According to PET-MAD-S 1.6 (machine-learned potential), neutral antisite antimony on the indium sublattice (Sb_In) in Ga4In2P3Sb3 (Pmm2) (24-atom supercell, referenced to the pure elements) has a formation energy of 1.72 eV.